Simulation summary

With hybrid DFT (HSE06), we obtain for a N-for-C substitution adjacent to a B-for-C substitution in 4H-SiC (4H polytype, charge +1, spin 1/2, on the hexagonal site of C and the quasi-cubic site of C, about C1 symmetry, nucleus: C with 4 Si at 1.89 to 1.91 Å, 3.07 Å from the atom with the most spin) a smallest-magnitude principal value of the ¹³C hyperfine tensor of 4.74 MHz, a principal ¹³C hyperfine coupling constant of intermediate magnitude of 4.84 MHz, a largest-magnitude principal value of the ¹³C hyperfine tensor of 38.1 MHz and a core spin-polarisation contribution to the ¹³C Fermi contact term of -12.5 MHz.